Calculated properties

Crystal & Space group & System & Method & Remark & Computed smallest direct gap [eV] & expt. \\
\hline
Pb$_{4}$P$_{2}$S$_{5}$Te$_{2}$ & R$\bar{3}$m, #166 & - & HSE & - & 0.421 & - \\
InScN$_{2}$ & P3m1, #156 & under 6 GPa pressure & GW (G₀W₀@PBE) & - & 2.302 & - \\
Al3InN4 & Cm & - & HSE06@PBE & - & 3.495 & - \\
4H-silicon carbide & - & +1% equibiaxial strain in (0001), other strain components zero & GFN1-xTB (tight binding) & - & 3.125 & unstrained SiC (cubic, F-43m): smallest direct gap 6.0 eV (300 K) \\
t-tellurium & - & under +4.5% shear between [1$\bar{1}$00] and [0001] & r²SCAN+D4 & - & 0.242 & unstrained Te (P3121): band gap 0.33 eV (298 K) \\
hafnium titanate (HfTiO$_{4}$) & Pc, #7 & -2.4% equibiaxial strain in (001), other strain components zero & HSE & - & 4.834 & - \\
CeOs4P12 & Im-3 & - & DFT-LDA & doubtful: the gap is so narrow that the bands may be crossed or inverted & 0.126 & optical gap 0.3 eV (filled skutterudite, optical) \\
tetragonal PTO & - & +2.4% equibiaxial strain in (001), other strain components zero & HSE & - & 3.513 & - \\